1. a Ge dangling bond (backed by three Ge) with N in place of the Ge near the interface of Al2O3 on Ge(001), 0.3 Å into the Ge from interface 1, the upper (001) face of Ge against Al2O3: HISS (remark: one site in one model; includes a wider rearrangement of the stack; not checked against measurements) passivation reaction energy (negative if exothermic) exchanging atoms with N2 molecules and Ge (Fermi level at mid-gap of Ge) 2.21 eV